## a-HfO$_{2}$ slab with a surface OH concentration of 6.7 per nm², reaction O-H* + Si2Cl6 → O-Si(SiCl3)Cl2* + HCl (first ligand exchange; SiCl3 = trichlorosilyl), 1.19 nm² cell
RPBE//r²SCAN+rVV10 results
remark: not checked against measurements; one patch of a glass that a learned potential made; other bonds change too
reaction energy with reactants and products at infinite separation: -0.02 eV
E(adsorbed products before desorption) − E(separated reactants): 0.37 eV
energy change on desorption of the product molecule (adsorbed → gas): -0.39 eV

## α-Al2O3 [R-3c], F on O's site next to a vacancy of O, net spin 1 μB at charge 0 and 0 μB at charge -1
HISS results
remark: this method missed its lab check
charge-state transition level (0/-) referenced to the VBM: 7.86 eV
charge-state transition level (0/-) under the CBM: 1.59 eV

## O vacancy with added S near the amorphous HfO$_{2}$/amorphous In$_{2}$O$_{3}$ interface, 2.0 Å into the amorphous HfO2 from interface 1
r²SCAN results
remark: one site in one model; shallow levels aren't counted; includes a wider rearrangement of the stack; a more oxidized form may be more stable
equilibrium trap charge state with E$_{F}$ at E$_{v}$ of a-In$_{2}$O$_{3}$: 6 e

## the gas-phase protolysis WH2(O)Cl2 + H2 → WH3(O)Cl + HCl
transition-state theory with Eckart tunneling on ωB97M-V//ωB97X-D3(BJ) (ωB97X-V for some structures) results
remark: this method missed its lab check on rates
log10 of the fraction of collisions leading to reaction at 100 °C (high-pressure limit): -18.9
log10 of the fraction of collisions leading to reaction at 200 °C (high-pressure limit): -15.6
log10 of the fraction of collisions leading to reaction at 300 °C (high-pressure limit): -13.5
log10 of the fraction of collisions leading to reaction at 400 °C (high-pressure limit): -12.0

## InSb (F-43m) with Te on 3.12% of the Sb sites (4.5×10²⁰ cm⁻³), periodic array of neutral dopants, at the undoped r2SCAN+rVV10 lattice
r²SCAN results
remark: the same calculation in HSE06 missed its lab check
optical effective mass change with SOC relative to the value without SOC (undoped host, rigid bands, equal electron count): -1 %

## V_O near the a-SiO$_{2}$/a-InGaZnO$_{4}$ interface, model 2, 0.5 Å into the amorphous InGaZnO4 from interface 2
r²SCAN results
remark: one site in one model; a metastable level in HSE06; the glass itself may hold the carrier; the defect moves or rebonds away from this site; the same calculation in HSE06 missed its lab check
(+1/0) charge transition level above the VBM of amorphous InGaZnO$_{4}$: 0.37 eV

## C6H6 adsorbed on Rh(100)
detailed balance with unit sticking on rev-vdW-DF2 results
remark: this method missed its lab check on binding energies
log10(k$_{des}$/s⁻¹) at 200 °C: -13.9
log10(k$_{des}$/s⁻¹) at 300 °C: -8.6
log10(k$_{des}$/s⁻¹) at 400 °C: -4.8

## neutral complex [Te(C$_{2}$HO$_{4}$)(OH)$_{3}$] in water, seesaw, singlet, ligand bound by 1 carboxyl O, protonated at carboxyl O; ligand, in any protonation state: oxalate
ωB97M-V/SMD//B3LYP-D4 with no outer waters results
energy of the highest occupied molecular orbital: -10.423 eV
lowest unoccupied MO energy (orbital may be spatially diffuse): 0.220 eV
continuum solvation free energy ΔG$_{solv}$: -121.5 kJ/mol
μ: 8.64 D

## chromium-doped wurtzite GaN (4.17% of cation sites), stress-free, one quasi-random Ga46Cr2N48 cell
r²SCAN results
remark: not checked against measurements; the gap is narrow, which makes responses unsure
square of the thickness-mode electromechanical coupling factor k$_{t}$: 1.7 %

## SiF(CH$_{3}$)$_{3}$(ads) → SiF(CH$_{3}$)$_{2}$(ads) + CH$_{3}$(ads) on W(110)
RPBE//rev-vdW-DF2 results
remark: a lower path, on which other bonds change too, may exist; only an estimate, as no saddle converged
TS energy vs. gas-phase reactant: 1.85 eV

## MgO [Fm-3m], Co on Mg's site, charge -1, spin 1, about Oh symmetry
PBEsol on HSE06 geometries results
net spin magnetization summed over all Co sites: 1.85 electrons
net spin magnetization summed over all Mg sites: -0.01 electrons
net spin magnetization summed over all O sites: 0.16 electrons

## m-ZrO$_{2}$, pair made of Sc replacing Zr and Sc replacing Zr (ScZr–ScZr), charge -1, spin 1/2, about C1 symmetry, nucleus: Zr with 7 O at 2.05 to 2.24 Å, 2.24 Å from the atom with the most spin
PBEsol on HSE06 geometries results
remark: this charge is never the stable one; the isotropic part lacks core polarization
Zr-91 spin-dipolar hyperfine constant A$_{dip}$ (A∥ = A$_{iso}$ + 2A_dip): 0.34 MHz

## reaction AlH(CH3)2* → AlH(CH3)* + CH3* on Al/Ni-terminated NiAl(110) precovered with 3.0 (EtCp) per nm², 1.64 nm² cell
RPBE//rev-vdW-DF2 results
remark: the saddle has no imaginary mode on a rigid slab; any barrier to entering the layer is left out
TS energy vs. gas-phase reactant: 0.20 eV

## reaction Ru(cymene)(tmm)* → Ru(cyclo[C(CH(CH3)2)CHCHC(CH2)CHCH])(tmm)* + H* on Ru(0001) precovered with 7.5 NH per nm², 1.59 nm² cell, cymene: p-cymene, tmm: trimethylenemethane
harmonic transition-state theory on RPBE//rev-vdW-DF2 results
remark: the layer has a lower arrangement that the search missed; any barrier to entering the layer is left out; may be too fast, as any rise to the separated fragments isn't counted
log10(reaction probability per collision from the gas) at 300 °C, site blocking by the layer ignored: -31.3

## CoSi2 [Fm-3m], Ga on Co's site
optB86b-vdW on r²SCAN geometries results
remark: not checked against measurements
heat of solution of gallium (references: bulk Ga and bulk Co): 2.32 eV

## Te-doped 2H-MoS$_{2}$ (P63/mmc) with 2.08% of S sites substituted (7.7×10²⁰ cm⁻³), bulk layered crystal, periodic array of neutral dopants, at the undoped r2SCAN+rVV10 lattice
r²SCAN+rVV10 results
remark: not checked against measurements
average linear lattice strain if the cell were allowed to relax: 0.397 %
stress-free strain along c: 0.808 %
lattice strain ε$_{⊥c}$ for an unconstrained cell: 0.191 %
linear lattice strain per unit dopant concentration: 5.16 Å3
theoretical strain-induced band-gap shift (dopant lattice strain only): 0.040 eV